With DFT-r2SCAN, we obtain for Ba2RhCu3Sb4 (P-4m2) a volume-normalized absorption cross section of a small nanosphere in water (400–700 nm) of 22 μm²/μm³ and a volume-normalized absorption cross section of a small nanosphere in water (700–1350 nm) of 7.6 μm²/μm³.